First-principles data

1. Y$_{2}$CoGa (No. 11): r²SCAN ρλ figure of merit along the worst transport axis 56.0 ×10⁻¹⁶ Ω m²
2. RbW2MoO8 (P-3m1): r2SCAN+U magnitude of m$_{s}$(Mo) with SOC 1.69 μ_B
3. La$_{3}$FeO$_{6}$ (No. 36): r2SCAN+U net magnetization 0.50 μB/atom
4. RbIn$_{2}$PuBr$_{6}$ (No. 146): r2SCAN+U minimum Pu–Br interatomic distance 2.88 Å, minimum In–Br interatomic distance 3.23 Å, minimum Rb–Br interatomic distance 3.36 Å
5. Pa$_{2}$AsON (No. 156): HSE calculated electronic band gap 0.15 eV
6. Ti$_{2}$IrPd (No. 123): r²SCAN calculated electronic band gap 0.00 eV
7. Co$_{14}$NiGe (No. 38): r²SCAN net magnetization 1.55 μB/atom
8. Li$_{2}$MoOF$_{5}$ (No. 8): r2SCAN+U shifted to the HSE06 gap index of refraction for b-polarized light (589 nm) 1.62, principal index of refraction at λ = 589 nm with vibration direction 38° from c 1.63, n(589 nm) at 38° from the a axis 1.92
9. CsNaAl$_{2}$Cl$_{8}$ (No. 148): r2SCAN+rVV10 formation energy -2.07 eV per atom
10. BaMg$_{13}$ (No. 226): r²SCAN ħω_p (intraband, unscreened) 2.86 eV, lowest plasmon energy 9.95 eV, localised surface plasmon Q factor (−ε$_{1}$/ε$_{2}$) for 633 nm light 1.5, solar absorptivity of the opaque material 20 %, fraction of daylight transmitted by a 10-nm-thick film 23 %, average interband contribution to Im(ε) in the 800–2500 nm range 80
11. RbSrInCl6 (P-31c): r2SCAN+rVV10 electron effective mass 1.00 m_e
12. Sr3Ga2Al3 (P63/mmc): r²SCAN modulus of elasticity in shear 31.8 GPa, Young's modulus (Y) 77.4 GPa, Poisson ratio (ν) 0.22, theoretical density 3.95 g/cm³, bulk modulus 45.4 GPa, Ranganathan–Ostoja-Starzewski anisotropy index 0.04